According to rev-vdW-DF2 on r2SCAN+rVV10 geometries, one He atom in hydrogenated amorphous carbon (a-C:H) with 36% H (modelled as C96H54) (at one cell's lowest site, centred 2.48 Å from the nearest atom of the undisturbed glass, closest contact He to H 2.50 Å) (remark: not checked against measurements; the glass is a bond-switching model) has a binding energy of the dissolved species in the host (free gas as zero, negative if bound) of -0.03 eV.